Simulation summary

Task: estimate the DD-PBE0 on HSE06 geometries result for a pair made of a H interstitial defect and Cl on the O site in baddeleyite (zirconium dioxide) (charge -1, spin 1/2, on the O site with 3 Zr at a mean 2.09 Å, about C1 symmetry, nucleus: Zr with 7 O at 2.05 to 2.28 Å, 3.17 Å from the atom with the most spin) (remark: hardly checked against measurements for such a metal; much of the isotropic part may be the PAW potential's error; the isotropic part is numerically unsure by about 3 MHz; the orbital term is left out, and may be large; the isotropic part lacks core polarization).
Answer: a_iso(⁹¹Zr) 25.4 MHz